Compound & Space group & Case & Functional & Remark & Formation enthalpy [eV] & observed \\
\hline
O8 Si2 Ta1 Y1 & I-4m2, no. 119 & neutral vacancy on the Si sublattice (VSi) (site 1 of 2), 36-atom host supercell, chemical potentials taken from the elemental phases & PBEsol & - & 10.96 & - \\
Ag3 Au3 In2 & P2, no. 3 & neutral vacancy on the Ag sublattice (VAg) (site 1 of 3), 32-atom host supercell, chemical potentials taken from the elemental phases & r2SCAN+D3(BJ) & doubtful: it includes the strain energy of another functional's geometry & 0.60 & - \\
Ge1 Si2 Sn1 & P-4m2, no. 115 & neutral Si antisite on the Sn site (SiSn), 32-atom host supercell, chemical potentials taken from the elemental phases & PBEsol & - & -0.27 & - \\
La2 Lu1 O9 Y3 & Cm, no. 8 & neutral vacancy on the Y sublattice (VY) (site 2 of 3), 30-atom host supercell, chemical potentials taken from the elemental phases & PBE & - & 12.25 & - \\
BaSr2Ti3O9 & Cmmm & neutral O vacancy (site 2 of 4), 30-atom cell, from the pure elements & PBE+rVV10L & doubtful: it includes the strain energy of another functional's geometry & 5.39 & - \\
TiVGe2Si2 & F222 & neutral V vacancy, 36-atom cell, from the pure elements & PBEsol & - & 2.83 & - \\
stishovite (silica) & P42/mnm, no. 136 & neutral vacancy on the Si sublattice (VSi), 24-atom simulation cell, O-rich chemical potentials & LDA & - & 5.19 & - \\
AgInSTe & R3m & neutral Ag-on-S antisite, 28-atom cell, from the pure elements & PBEsol & - & 1.57 & - \\
Ni3 Pd1 Ru4 Si4 & Pm, no. 6 & neutral vacancy on the Si sublattice (VSi) (next to 6 Ni, 1 Pd and 2 Ru), 24-atom host supercell, chemical potentials taken from the elemental phases & rev-vdW-DF2 & doubtful: it includes the strain energy of another functional's geometry & 3.15 & - \\
β-germanium nitride & - & neutral N self-interstitial (N_i), 28-atom simulation cell, Ge-rich chemical potentials & LDA & - & 4.98 & - \\
S4 Ti1 Zr1 & P-3m1, no. 164 & neutral S self-interstitial (S_i), in-plane strain: +1% biaxial, plane: (0001), cell size: 24 atoms, μi = μi(pure element) & rev-vdW-DF2 & doubtful: it includes the strain energy of another functional's geometry & 1.18 & - \\
ZrTi2N3 & P-3m1 & neutral H interstitial, 24-atom cell, from the pure elements & optB88-vdW & doubtful: it includes the strain energy of another functional's geometry & 1.85 & - \\
As5 Ga8 In2 Sb5 & P1, no. 1 & neutral vacancy on the As sublattice (VAs) (site 2 of 5), 40-atom host supercell, chemical potentials taken from the elemental phases & PBEsol & doubtful & 2.54 & - \\
zabuyelite (lithium carbonate) & - & neutral vacancy on the Li sublattice (VLi), 36-atom host supercell, chemical potentials taken from the elemental phases & PBE & - & 4.72 & - \\
Al1 As2 Ga1 & P3m1, no. 156 & neutral vacancy on the Ga sublattice (VGa) (site 1 of 3), 36-atom host supercell, chemical potentials taken from the elemental phases & r2SCAN & doubtful & 3.90 & - \\
zincblende indium antimonide & - & neutral vacancy on the In sublattice (VIn), 32-atom simulation cell, Sb-rich chemical potentials & PBEsol & - & 2.17 & - \\
Pb6 S5 Se1 & P-3m1, no. 164 & neutral vacancy on the S sublattice (VS) (site 3 of 3), 36-atom host supercell, chemical potentials taken from the elemental phases & PET-OMAD-S (machine-learned potential) & - & 2.11 & - \\
C3 Ge1 Si4 & P-4m2, no. 115 & neutral vacancy on the Si sublattice (VSi) (next to 4 C), 32-atom host supercell, chemical potentials taken from the elemental phases & PBEsol & doubtful & 4.20 & - \\
As2 Ga2 In3 P3 & Cm, no. 8 & neutral vacancy on the Ga sublattice (VGa) (next to 3 As and 1 P), 30-atom host supercell, chemical potentials taken from the elemental phases & LDA & doubtful: it includes the strain energy of another functional's geometry & 3.79 & - \\
TaNbC2 & P-6m2 & neutral Nb vacancy, 32-atom cell, from the pure elements & PET-OMat-S (machine-learned potential) & - & 3.92 & - \\
As2 Ga2 In1 N1 & P3m1, no. 156 & neutral O interstitial defect (O_i), 24-atom host supercell, chemical potentials taken from the elemental phases & PBEsol & - & -0.75 & - \\
Al2 Li1 Na1 Se4 & C2221, no. 20 & neutral F interstitial defect (F_i), 32-atom host supercell, chemical potentials taken from the elemental phases & LDA & doubtful: it includes the strain energy of another functional's geometry & -2.89 & - \\
HfAl & P4/mmm & neutral H interstitial, 32-atom cell, Al-rich & r2SCAN & - & 0.00 & - \\
2H-zinc sulfide & - & neutral Li interstitial defect (Li_i), 36-atom simulation cell, Zn-rich chemical potentials & MACE-MPA-0 (machine-learned potential) & - & -0.70 & - \\
tetradymite-type Sb2SeTe2 & R-3m, no. 166 & neutral vacancy on the Sb sublattice (VSb), 35-atom host supercell, chemical potentials taken from the elemental phases & r2SCAN+D3(BJ) & doubtful: it includes the strain energy of another functional's geometry & 1.66 & - \\
Cd3 Hg2 S5 & R3m, no. 160 & neutral S antisite on the Hg site (SHg) (site 2 of 2), 30-atom host supercell, chemical potentials taken from the elemental phases & LDA & doubtful: it includes the strain energy of another functional's geometry & 2.01 & - \\
diamond cubic silicon & Fd-3m, no. 227 & neutral vacancy (VSi), 32-atom host supercell, chemical potentials taken from the elemental phases & SevenNet-l3i5 (machine-learned potential) & - & 2.21 & Si (Fd-3m): vacancy formation energy 3.6 eV (error 0.2 eV) \\
Ga3AlO6 & R3 & neutral Ga vacancy (site 2 of 3), 40-atom cell, from the pure elements & r2SCAN & - & 9.63 & - \\
As1 Mn1 Na1 & P4/nmm, no. 129 & neutral vacancy on the As sublattice (VAs), 24-atom host supercell, chemical potentials taken from the elemental phases & PBE & - & 3.29 & - \\
zincblende gallium nitride & - & neutral N self-interstitial (N_i), 32-atom simulation cell, Ga-rich chemical potentials & LDA & doubtful: it includes the strain energy of another functional's geometry & 6.29 & - \\
Bi2O2Se & I4/mmm & neutral Bi vacancy, 25-atom cell, from the pure elements & r2SCAN & doubtful: it includes the strain energy of another functional's geometry & 4.43 & - \\
Cd1 Hg3 S3 Se3 Zn2 & P31m, no. 157 & neutral vacancy on the S sublattice (VS) (next to 1 Cd and 3 Hg), 36-atom host supercell, chemical potentials taken from the elemental phases & RPBE & doubtful: it includes the strain energy of another functional's geometry & 1.81 & - \\